Simulation summary

Q: What does PBEsol give for Ta₂W₅ [C2/m]?
A: The volume per atom is 16.1 Å³ per atom.

Q: What does LDA give for V₃W₂Mo₃ [Immm] (remark: doubtful: it includes the strain energy of another functional's geometry)?
A: The formation energy per atom is -0.11 eV atom⁻¹.